Calculated properties

band alignment (HSE06, as a correction to r2SCAN+rVV10) run on Cs2AgNbS4 in Fddd, (001) surface, against: InP (remark: about 0.6 eV less on a face of like energy) finished: barrier for holes from InP by HSE06 at the most stable face = -0.43 eV, limiting barrier from InP by HSE06 = -0.43 eV
DFT (r2SCAN) run on ScGaO3 in R-3 finished: energy of formation = -2.92 eV per atom
hybrid DFT (HSE06) run on Gd8Y4Al17Si3O45N3 in P1 finished: computed band gap = 4.12 eV
hybrid DFT (HSE06) run on Ga23Si2As12P11 in P3m1 finished: computed band gap = 0.80 eV
rev-vdW-DF2 run on B-Nb2O5 in C2/c finished: density = 5.20 g/cm³, energy above competing phases = -80 meV/atom [lab value: density 5.29 g/cm³ (B, X-ray)]
DFT (r2SCAN) run on Zr4Se5 in I4/m, (001) surface finished: adsorption energy of whole H2 in r2SCAN = -0.19 eV
r2SCAN+rVV10 run on Ba7Cu2Bi in Cmc21 finished: largest atomic moment = 0.10 μB, magnetisation = 0.00 T, size of the spin polarisation at Fermi level = 0.00 %
DFT (r2SCAN) run on Lu2Sc4WN8 in P-4m2 finished: density = 7.24 g/cm³, energy above competing phases = 143 meV/atom, cohesive energy = 6.43 eV/atom, states at Fermi level = 0.18 per eV per atom
r2SCAN+U run on Cu6PtO8 in P-1 finished: net moment = 0.00 μB per atom
DFT (r2SCAN) run on La2Tl in P63/mmc, no spin finished: energy of formation = -0.40 eV per atom
DFT (r2SCAN) run on AuPaN2 in R-3m finished: energy of formation = -1.15 eV per atom
DFT (r2SCAN) run on ordered Ta0.5Nb0.5C in I41/amd finished: shear modulus = 222 GPa, Young's modulus = 542 GPa
HSE06 with spin-orbit coupling run on LiCuIn2S4 in I-4 finished: excess of the least direct gap over the band gap by HSE06 with spin-orbit coupling = 0.00 eV, narrowing of HSE06's band gap by spin-orbit coupling = 0.01 eV
DFT (r2SCAN) run on Ce3CmO8 in Pm-3m finished: bulk modulus = 187 GPa
DFT (r2SCAN) run on Lu2PtGe6 in C2/m, interstitial H (remark: in a cell of 18 atoms) finished: binding energy of one added H atom = -0.47 eV, volume that one added H atom takes up = 3.1 Å³
DFT (r2SCAN) run on TmRhGa in Pnma finished: bulk modulus = 126 GPa